DFT results

| Crystal | System | Method | Remark | Result |
|---|---|---|---|---|
| GaN(0001) with 75% of a monolayer of Cl, counted per top Ga atom | one impact of a neutral 25 eV Ar atom, θ = 0°, impact point 0.1 Å from the topmost atom, Cl, trajectory 0.13 Å from Cl sitting 2.1 Å above the top and 0.40 Å from top-level Ga, T = 0 K | r²SCAN molecular dynamics | the total energy wasn't well conserved; one trajectory, not a mean | kinetic energy of the atoms that stay (at the run's end, after 500 fs) 7.20 eV; gain in potential energy (at the run's end, after 500 fs) 8.28 eV; energy carried off by the damping that stands for the surrounding solid (at the run's end, after 500 fs) 7.79 eV |
| Si(100)-(2×1), with one F on each dimer atom | one impact of a neutral 5 eV H atom, incident along the normal, aimed at a point 0.1 Å from the highest Si atom, on a line that passes 0.59 Å from F 1.5 Å above the top and 0.10 Å from Si at the top, slab at 0 K | r²SCAN molecular dynamics | the total energy wasn't well conserved; one trajectory, not a mean | kinetic energy of the atoms that stay (at the run's end, after 148 fs) 0.63 eV; gain in potential energy (at the run's end, after 148 fs) 1.30 eV; energy carried off by the damping that stands for the surrounding solid (at the run's end, after 148 fs) 0.04 eV |